{"formula": "HfO₂ (amorphous, 6.7 surface OH per nm²)", "case": "C atom (bonded to 3 H and C) of intact adsorbed MeCHO, coverage 0.84 per nm²", "xc": "PBEsol ΔSCF on r2SCAN+rVV10 geometries", "remark": "its lab check passed, but had no case like this; one small patch, and a learned potential made the glass; a bond of the surface opens", "C 1s XPS binding energy referred to the vacuum level of the surface before adsorption and calibrated to a single measured peak [eV]": 289.55}
{"formula": "SiO₂ (amorphous, 4.1 surface OH per nm²)", "case": "C atom (in C12H33HfN4; bonded to 3 H and N; C-N 1.48 Å) of reacted Hf(NEtMe)4 (turned into C12H33HfN4 (with H from the slab, on O)), coverage 0.69 per nm²", "xc": "r2SCAN ΔSCF on r2SCAN+rVV10 geometries", "remark": "its lab check passed, but had no case like this; one small patch, and a learned potential made the glass; the surface is metastable, as it has a lower form; other products may be lower", "C 1s XPS binding energy referred to the vacuum level of the surface before adsorption and calibrated to a single measured peak [eV]": 290.65}
{"formula": "hydroxylated hexagonal La2O3(0001), with 10.0 OH per nm²", "case": "C atom (in C6H16HfN2; bonded to 2 H, N and C; one of 2 alike) of the adsorbed product of the step O-H* + O-Hf(NEtMe)3* → (O)2Hf(NEtMe)2* + HNEtMe (earlier: Hf(NEtMe)4 binds at O-H and loses NEtMe as HNEtMe), coverage 0.83 per nm²", "xc": "HSE06 ΔSCF on r2SCAN+rVV10 geometries", "remark": "its lab check passed, but had no case like this; one of several forms of this termination; the surface is metastable, as it has a lower form; the product may have lower forms; a little less sure, as it converged slowly", "C 1s XPS binding energy referred to the vacuum level of the surface before adsorption and calibrated to a single measured peak [eV]": 289.23}
{"formula": "pristine RuAl (110) facet", "case": "C atom (in C4H10AlO; bonded to 3 H and Al) of reacted AlMe2(OiPr) (split into C4H10AlO (on Al and Ru) and CH3 (on Ru)), coverage 1.00 per nm²", "xc": "r2SCAN ΔSCF on r2SCAN+rVV10 geometries", "remark": "its lab check passed, but had no case like this; other products may be lower; the hole is probably overscreened in this small cell", "binding energy of the C 1s photoemission line (zero at the Fermi level, calibrated using one measured line) [eV]": 283.61}
{"formula": "bare Si(100), with buckled dimers (p(2×2))", "case": "C atom (in C5O5W; bonded to O and W; one of 5 alike) of reacted W(CO)6 (split into C5O5W (on Si) and CO (on Si)), coverage 0.85 per nm²", "xc": "r2SCAN ΔSCF on r2SCAN+rVV10 geometries", "remark": "its lab check passed, but had no case like this; other products may be lower; less sure, as electrons probably drifted into a level that the hole pulls down", "C 1s XPS binding energy referred to the vacuum level of the surface before adsorption and calibrated to a single measured peak [eV]": 291.77}
{"formula": "β-Si3N4(0001) with 6.0 NH2 and 6.0 NH per nm²", "case": "C atom (in C2H4O; bonded to 3 H and C) of reacted MeCHO (turned into C2H6NO (with NH2 from the slab, on Si)), coverage 0.67 per nm²", "xc": "r2SCAN ΔSCF on r2SCAN+rVV10 geometries", "remark": "its lab check passed, but had no case like this; other products may be lower", "C 1s XPS binding energy referred to the vacuum level of the surface before adsorption and calibrated to a single measured peak [eV]": 289.08}
{"formula": "clean amorphous InGaZnO₄ surface", "case": "C atom (in C4H10In; bonded to 3 H and C; one of 2 alike) of reacted InEt3 (split into C4H10In (on O) and C2H5 (on In)), coverage 0.86 per nm²", "xc": "HSE06 ΔSCF on r2SCAN+rVV10 geometries", "remark": "its lab check passed, but had no case like this; one small patch, and a learned potential made the glass; other products may be lower", "C 1s XPS binding energy referred to the vacuum level of the surface before adsorption and calibrated to a single measured peak [eV]": 290.65}
{"formula": "bare Ru(0001)", "case": "C atom (bonded to 3 C and Pt) of intact adsorbed Pt(MeCp)Me3, coverage 0.99 per nm²", "xc": "RPBE ΔSCF on r2SCAN+rVV10 geometries", "remark": "its lab check passed, but had no case like this; partly dissociated, with a bond stretched by over 18%; at best metastable, as a reacted form is lower", "binding energy of the C 1s photoemission line (zero at the Fermi level, calibrated using one measured line) [eV]": 284.45}